DFT results

Task: estimate the r2SCAN (VASP, relaxed, spin orbit: False) result for the Si/amorphous Ti0.50Si0.50 interface (sample 9) with Sn in place of Si at site 2 of layer 2 (neighboring atoms: 2 Ti and 4 Si).
Answer: segregation energy from the bulk -0.00452 eV, shift of the electron barrier 0.00742 eV and volume added by the dopant 9.13 Å³

Task: estimate the PET-MAD (a learned potential) result for N migration along the CH2–Si⁴⁺–CH2 path (each CH2 replacing O) at the Si(110)/SiO2 interface under -1.2% strain (model A, around site 42, Si–O–Si angles of 164° and 121°).
Answer: energy change in the hop -0.931 eV and migration barrier 2.89 eV

Q: What does kinetic Monte Carlo on PET-MAD (a learned potential) give for chemisorbed O on 1 ML Pd/Au(111) after dosing 30 L of O2 at 400 K?
A: The oxygen coverage is 0.66 ML.

Task: estimate the r2SCAN (VASP, relaxed) result for Si0.5Ge0.5 contacted by amorphous Ti0.50(Si,Ge)0.50 (wide sample 10) with the Si atom at site 1 of plane 1 (first neighbours: 3 Ge, 1 Si) replaced by P.
Answer: segregation energy from the bulk -0.86 eV, shift of the electron barrier -0.108 eV and volume added by the dopant -0.0714 Å³

Task: estimate the PET-MAD (a learned potential) result for W Σ3(111) GB + S (interstitial, site 1).
Answer: segregation energy per defect -3.11 eV and excess volume 0.917 Å

Task: estimate the HSE06+SOC result for Sb_Ge at film site 17 of the a-Ti0.50(Si,Ge)0.50/Si0.5Ge0.5 contact (wide sample 3, neighbors: 5 Ti, 1 Ge, 3 Si).
Answer: segregation energy from the bulk -0.336 eV and shift of the electron barrier 0.00492 eV

Task: estimate the PET-MAD (a learned potential) result for O diffusion via the Si³⁺-CH2-Ge path, with CH2 on the O site and Ge on the Si⁴⁺ site, at the Si(001)/SiO2 interface (model A, across site 1, ∠Si-O-Si = 118°).
Answer: formation energy relative to the atom in crystalline Si 1.22 eV and migration barrier 2.00 eV

Q: What does r2SCAN (VASP, four layers) give for O/Al/Mo/Al(111)?
A: The O adsorption energy at 1/4 ML is -4.31 eV, the O adsorption energy from 1/4 to 1/2 ML is -4.62 eV, the O adsorption energy from 1/2 to 1 ML is -5.41 eV and the upright O vibration at 1/4 ML is 377 cm⁻¹.

Task: estimate the PET-MAD (a learned potential, grain ang: 16, relaxed ang: 12) result for a Σ5(310) grain boundary in Mo with P in hole 1 and Cl for its roomy atom.
Answer: segregation energy per defect -1.74 eV, boundary energy -1.91 J/m² and excess volume 1.82 Å

Task: estimate the the mean of r2SCAN and BEEF-vdW result for oxygen on W(110), after 3 L of O2 at 350 K.
Answer: adsorption energy of the last O atoms -4.08 eV and mean O adsorption energy -4.13 eV

Task: estimate the HSE06+SOC result for the As dopant occupying the Ge position at site 8, next to 6 Ti and 1 Ge, within amorphous Ti0.50(Si,Ge)0.50 in contact with Si0.5Ge0.5 (sample 9).
Answer: segregation energy from the bulk -1.54 eV and shift of the electron barrier 0.0444 eV

Task: estimate the kinetic Monte Carlo on BEEF-vdW (VASP) result for chemisorbed O on 1 ML Rh/Ru(0001) after dosing 30 L of O2 at 400 K.
Answer: oxygen coverage 0.34 ML

Task: estimate the r²SCAN result for a Σ17(410) grain boundary in molybdenum containing an interstitial carbon impurity at site 1.
Answer: segregation energy per defect -2.36 eV, excess volume 0.305 Å and specific resistance 0.7987 fΩ m²

Task: estimate the r2SCAN (our DFT code, on a learned potential's structure) result for a (20-23) grain boundary in Ru, second form, with O in hole 1 and O in hole 2 and O in hole 3.
Answer: specific resistance 1.025 fΩ m²

Task: estimate the a tunnelling model on r2SCAN (VASP, relaxed, k points: 3) result for the Ga-on-Ge defect in atomic layer 5 (site 5, next to 3 Ge and 1 Si atoms) of the Si0.5Ge0.5/amorphous Ti0.50(Si,Ge)0.50 junction, wide sample 3.
Answer: log10 of the contact resistivity in Ω cm² -9.27

Task: estimate the BEEF-vdW (Quantum ESPRESSO) result for O2 on (0001)-oriented rhenium strained by -4.5%, with an oxygen adlayer of 3/4 monolayer (remark: may be unconverged).
Answer: work function before O2 arrives 6.68 eV

Task: estimate the PET-MAD (a learned potential) result for B hopping along Si²⁺-O-Sn(for Si³⁺) at a Si(001)/SiO2 interface, model B (across 19: Si-O-Si 148°) at -1.2% strain.
Answer: formation energy relative to the atom in crystalline Si 2.05 eV and energy change in the hop -0.248 eV

Task: estimate the PET-MAD (a learned potential) result for the O–Si(IV)–O pathway for silicon migration at the interface between (110) silicon and SiO2 at a strain of -4.0% (model A, around site 8, 129° and 153° Si–O–Si angles).
Answer: formation energy relative to the atom in crystalline Si 4.01 eV and energy change in the hop -0.487 eV

Task: estimate the r2SCAN (CP2K, on a learned potential's structure) result for Te migration along the O-Si⁴⁺-O path in amorphous SiO2 (model C, around site 38, Si-O-Si angles 127° and 138°).
Answer: energy change in the hop -1.41 eV and migration barrier 0.456 eV

Task: estimate the kinetic Monte Carlo on PET-MAD (a learned potential) result for chemisorbed O on 1 ML Pt/Ir(111) after dosing 1000 L of O2 at 450 K.
Answer: oxygen coverage 0.43 ML

Task: estimate the r²SCAN result for B-doped a-Ti0.33(Si,Ge)0.67/Si0.5Ge0.5 contact sample 4 (dopant on Si site 1, plane 5, coordination: 1 Ge + 3 Si).
Answer: volume added by the dopant -11.4 Å³, energy left once the dopant is taken out 0.0011 eV and volume change left once the dopant is taken out, in size 0.18 Å³

Q: What does PET-MAD (a learned potential) give for C migration along the CH2–Si⁴⁺–CH2 path (each CH2 replacing O) at the Si(110)/SiO2 interface under -1.5% strain (model D, around site 31, Si–O–Si angles of 158° and 132°)?
A: The energy change in the hop is -3.70 eV and the migration barrier is 1.19 eV.

Task: estimate the r2SCAN (our DFT code, free layers: 2, layers: 4, spin orbit: False) result for oxygen on a monolayer of Ti on Pt(111) at +1% strain.
Answer: O adsorption energy at 1/4 ML -6.95 eV and change in work function at 1/4 ML 0.04 eV

Task: estimate the PET-MAD (a learned potential) result for the Cu Σ5(310) GB with a vacancy at its large-volume site (3× supercell).
Answer: segregation energy per defect 0.0949 eV, boundary energy 1.29 J/m² and excess volume 0.505 Å